Q: What does DFT (PBE) give for C16 Zr₂Ni?
A: The lattice constant a is 6.504 Å and the lattice constant c is 5.233 Å.
Measurements on Zr2Ni (I4/mcm) find a = 6.47, c = 5.24 Å (CuAl2 type, X-ray diffraction).